Calculated properties

GW (G0W0@PBE) run on zinc-blende AlP in F-43m finished: calculated band gap = 2.28 eV; vs observed: band gap = 2.43 eV
DFT (LDA) run on In₂SeS in R3m, 2D slab, 2 layers (remark: doubtful) finished: electron affinity = 5.23 eV
DFT-PBEsol run on Mg₃Al₂N₄ in C2/c, neutral Al-site vacancy (VAl), 36-atom cell finished: calculated widest gap in the density of states around EF = 2.619 eV, calculated energy separation between the highest filled and lowest empty states = 0.000 eV
DFT-PBE run on MoRu in Pm3̄m finished: average volume per atom = 15.0 Å^3/atom
PBE+D4 run on gallium antimonide, slab cut parallel to the (112̄0) plane, about 8 Å thick finished: electron affinity = 3.73 eV
DFT-PBE run on Cu₂MnSn in Ama2, (100) surface, 8.5 Å film (remark: not the ground state) finished: DOS within ~0.2 eV of EF = 0.706 states/eV per atom, spin polarisation near the Fermi level = -32.22 %, highest spin magnetic moment among all atomic sites = 3.769 μ_B
DFT (LDA) run on hafnium titanate in P4̄2₁m, (100) surface, 4.7 Å film finished: average nearest-neighbor distance = 1.846 Å, height difference between the highest and lowest nuclei in the film = 4.191 Å, minimum interatomic distance = 1.806 Å
r2SCAN+rVV10 run on scandium oxide in R3̄c finished: calculated band gap = 4.76 eV; vs observed: Sc2O3 (Ia-3): band gap = 5.7 eV